Calculated properties

Compound & Space group & Functional & Electron occupation of the 5d subshell per gold atom & Barycentre of the filled part of the Au 5d band referenced to the Fermi energy [eV] \\
\hline
Mg4Au3 & R-3m & r2SCAN & 9.8 & -5.20 \\